## Li3AlGa2S3Se3 (Cm)
r²SCAN+D3(BJ) results
mean distance d_avg of the 4 nearest atoms from the Li site: 2.628 angstrom

## Li1 P1 S3 (C2/m)
PBE results
mean distance d_avg of the 4 nearest atoms from the Li site: 2.591 angstrom